Q: What does r2SCAN+D4 give for Lu$_2$Se$_2$ClF (space group #63)?
A: The wavenumber of the lowest optical phonon at the Γ point is -1 1/cm and the highest zone-centre vibrational frequency including the LO shift is 508 1/cm.

Q: What does PBEsol give for Sn$_2$Mg$_4$Li (space group #123)?
A: The shear modulus of elasticity is 7 GPa and the Young's modulus E is 19 GPa.

Task: estimate the r²SCAN result for IrLi$_2$N (space group #191).
Answer: enthalpy of formation -0.28 eV atom⁻¹

Task: estimate the DD-r2SCANH with spin-orbit coupling result for Sb$_2$AsO$_8$P (space group #6).
Answer: calculated electronic band gap 5.78 eV

Task: estimate the r2SCAN+rVV10 result for ordered Ba$_{0.5}$Ca$_{0.5}$F$_4$ (space group #10).
Answer: mass density 3.26 g/cc, energy above the convex hull of competing phases 133 meV atom⁻¹ and E$_{coh}$ per atom 3.62 eV atom⁻¹

Task: estimate the r2SCAN+rVV10 result for SiBPF10 (space group Cm).
Answer: atomic volume 14.8 Å³/atom

Q: What does r²SCAN give for GaFe$_2$Lu$_2$ (space group #71)?
A: The mass density is 9.64 g/cc, the E$_{coh}$ per atom is 4.35 eV atom⁻¹ and the electronic density of states at the Fermi level N(E$_F$) is 0.619 per eV per atom.

Task: estimate the r²SCAN result for TiNb2Ge2 (space group Pmc21).
Answer: magnetic moment 0.00 μB/atom

Q: What does r²SCAN give for ZnCuPd (space group #63)?
A: The enthalpy of formation is -0.34 eV atom⁻¹.

Q: What does r²SCAN give for Zn$_2$LiBO$_4$ (space group #62)?
A: The magnetic moment is 0.00 μB/atom.

Task: estimate the r²SCAN result for AlB2-type NbB2 (space group P6/mmm).
Answer: α²F-weighted log-average phonon energy from r2SCAN 30.1 meV, intrinsic London penetration depth calculated with r²SCAN 31 nm, r2SCAN superconducting coherence length in the clean limit 53 nm, relative width of the superconducting gap distribution on the Fermi surface (r2SCAN functional) 50 % and r2SCAN product λ⟨ω²⟩ of EPC constant and mean square phonon frequency 1532 meV²

Q: What does r2SCAN, of the electrons alone, at long wavelengths give for lutetium oxide chloride (LuOCl) (space group #166)?
A: The double refraction is 0.120 and the n is 1.851.